First-principles data

Formula & Symmetry & System & Functional & Remark & Result \\
\hline
gas-phase dissociative ionization e⁻ + Ir(acac)(CO)2 → Ir(CO)2 + acac⁺ (rearranged) + 2 e⁻ & - & acac: acetylacetonato & PBE0-D3(BJ)//ωB97X-D3(BJ) & not checked against measurements & thermodynamic threshold energy at 0 K 12.89 eV \\
N-for-S substitution in a freestanding 1T-phase HfS$_{2}$ monolayer & - & - & r2SCAN+rVV10 & depends on the cell's size; not checked against measurements & neutral formation energy from N$_{2}$ gas and α-S 1.65 eV \\
gas-phase reaction Si(CH3)3(OCH3) + cyclo[OSiH2OSiH2OSiH2] → Si(CH3)3(OSiH2OSiH2OSiH2OCH3) & - & second reactant: a molecular model of a siloxane ring of three Si; surface modeled: silica & transition-state theory with Eckart tunneling on PBE0-D3(BJ)//ωB97X-D3(BJ) & not checked against measurements & log₁₀ of the second-order rate constant (cm³ molecule⁻¹ s⁻¹) in the infinite-pressure limit at 100 °C -29.8; log₁₀ of the second-order rate constant (cm³ molecule⁻¹ s⁻¹) in the infinite-pressure limit at 200 °C -27.0; log₁₀ of the second-order rate constant (cm³ molecule⁻¹ s⁻¹) in the infinite-pressure limit at 300 °C -25.0; log₁₀ of the second-order rate constant (cm³ molecule⁻¹ s⁻¹) in the infinite-pressure limit at 400 °C -23.7 \\
bare a-InGaZnO$_{4}$ & - & O atom (in HO2; bonded to O, and to Zn of the surface; accepting an H bond from O) of reacted H2O2 (split into HO2 (on Zn) and H (on O)), coverage 0.86 per nm² & HSE06 ΔSCF on r2SCAN+rVV10 geometries & not checked against measurements; one small patch, and a learned potential made the glass; other products may be lower; less sure, as electrons probably drifted into a level that the hole pulls down & O 1s BE shift (ref. O bound to H and O in H$_{2}$O$_{2}$ gas) -2.55 eV \\
polar orthorhombic (Pca21) Hf$_{0.5}$Zr$_{0.5}$O$_{2}$ with Mg on 3.12% of the cation sites and compensating vacancies on 1.56% of the O sites & - & clamped to the polar phase's (111) plane at +3% biaxial strain, in its own lowest orientation, one quasi-random Zr16Hf15MgO63 cell & r2SCAN+rVV10 & not checked against measurements & pseudocubic lattice parameter, shortest axis 5.106 Å; intermediate axis length of the pseudocubic unit cell 5.116 Å; pseudocubic long-axis length 5.313 Å \\
α-quartz SiO2 & P3221 & Au on Si's site, charge 0, spin 1/2, about C1 symmetry, nucleus: O with 1 Si at 1.65 Å and 1 Au at 1.88 Å, with the most spin & PBEsol on HSE06 geometries & the sign means little, as η is near 1 & ¹⁷O quadrupolar coupling constant C$_{Q}$ -7.18 MHz \\
hydroxylated monoclinic ZrO$_{2}$(-111) facet bearing 4.5 bridging OH groups per square nanometer & - & reaction O-H* + MoCl5 → O-MoCl4* + HCl at a full inhibitor layer of (dimethylamino)trimethylsilane (bound by SiMe3(NMe2) + H* → SiC3H9* + C2H7N; 3.0 per nm²), less one molecule per cell,, 1.33 nm² cell & HSE06-D3(BJ)//r2SCAN+rVV10 & not checked against measurements & adsorbed-product state energy with respect to the isolated reactants -2.45 eV; overall energy change of reaction from isolated reactants to isolated products -2.60 eV \\
In-Ga-Zn oxide (amorphous, 2:2:1 metal atomic ratio) & - & Ga atom (bonded to 4 O; 2.51 Å from the defect) at interstitial H (charge -1; as a hydroxyl; nearest metals Ga at 2.5 Å, In at 2.7 Å, Ga at 3.2 Å, In at 3.2 Å and Ga at 3.5 Å) & HSE06 on r2SCAN geometries & such values missed their lab check; a learned potential made the glass; it may ionize in a larger cell; metals trap two of the electrons, and in HSE06 such forms are almost never as stable as charge +1; includes a lasting rearrangement of the glass & gallium-71 quadrupolar coupling C_Q 18.6 MHz \\